At the transition-state theory on r2SCAN+rVV10 level, the reaction O-H* + Mo(NMe2)4 → O-Mo(NMe2)3* + HNMe2 (Mo(NMe2)4 = tetrakis(dimethylamido)molybdenum) on a-SiO<sub>2</sub> slab with 4.1 surface OH per nm² (supercell area 1.45 nm², p<sub>gas</sub> = 10 Pa) (remark: this method missed its lab check on sticking probabilities; a structure isn't fully relaxed; an upper limit; no saddle was found; one patch of a glass that a learned potential made; the slab has a lower form) shows a log10(net TOF / s⁻¹) at 150 °C, without competing reactions of 4.2, a log10(net TOF / s⁻¹) at 250 °C, without competing reactions of 4.1, a log10(net TOF / s⁻¹) at 350 °C, without competing reactions of 4.1 and a log10(net TOF / s⁻¹) at 450 °C, without competing reactions of 4.1.
According to transition-state theory on r2SCAN+rVV10, the reaction Hf(NEtMe)4 → HfC12H32N4* (in which the surface's N-Si bond parts; Hf(NEtMe)4 = tetrakis(ethylmethylamido)hafnium) on amorphous Si<sub>3</sub>N<sub>4</sub> surface with 4.3 NH<sub>2</sub> nm⁻² and 4.3 NH nm⁻² (supercell area 2.33 nm², p<sub>gas</sub> = 10 Pa) (remark: this method missed its lab check on sticking probabilities; its edge-sharing tetrahedra may be unusually reactive; one patch of a glass that a learned potential made; other bonds change too; the slab has a lower form; with estimated vibrations) has a log10(net TOF / s⁻¹) at 150 °C, without competing reactions of -7.7, a log10(net TOF / s⁻¹) at 250 °C, without competing reactions of -7.2, a log10(net TOF / s⁻¹) at 350 °C, without competing reactions of -6.8 and a log10(net TOF / s⁻¹) at 450 °C, without competing reactions of -6.5.
According to transition-state theory on rev-vdW-DF2//r2SCAN+rVV10, the reaction [C4H9S]* + AlMe2(OiPr) → Me* + [C4H9S]AlMe(OiPr)* (AlMe2(OiPr) = isopropoxodimethylaluminium) at a full inhibitor layer of butanethiol (bound by BuSH → C4H9S* + ½ H2; 5.7 per nm²), less one molecule per cell, on clean Ru(0001) (supercell area 1.57 nm², p<sub>gas</sub> = 10 Pa) (remark: not checked against measurements; from a constrained structure, not a true saddle; the product can fall back, so it assumes a further step that takes 1 s; the separated products may be too high; the top may be a constrained point on the way into the layer; with estimated vibrations) has a log10(net TOF / s⁻¹) at 150 °C, without competing reactions of -4.0, a log10(net TOF / s⁻¹) at 250 °C, without competing reactions of -6.2 and a log10(net TOF / s⁻¹) at 350 °C, without competing reactions of -7.7.